* Mg3BN3 (P4/mmm): DFT (r2SCAN) conduction-band effective mass 0.30 m₀
* K2YO6Cl (#225): DFT (PBEsol) conduction-band effective mass 0.61 m₀